Simulation summary

formula  case  method  remark  ¹⁷O quadrupole coupling constant (C_Q) [MHz]  EFG tensor asymmetry
amorphous InGaZnO4  O atom (bonded to 1 Ga and 2 Zn; 3.82 Å from the defect) at interstitial H (charge +1; as a hydroxyl; nearest metals Ga at 2.3 Å, In at 2.7 Å, In at 2.8 Å, Ga at 2.8 Å and In at 3.0 Å)  DFT-r2SCAN  such values missed their lab check; a learned potential made the glass  4.78  0.63